DFT results

When an As_Ga-O_As pair in zinc-blende gallium arsenide (F-43m) (charge -1, atom: As with 3 As at 2.50 to 3.03 Å, 1 Ga at 2.67 Å and 1 O at 2.75 Å, part of the defect) is calculated with HSE06 ΔSCF on r2SCAN geometries (remark: such values missed their lab check; one k-point can split like atoms by about 0.3 eV), the change in arsenic 3d binding energy from its perfect-crystal value is 0.15 eV.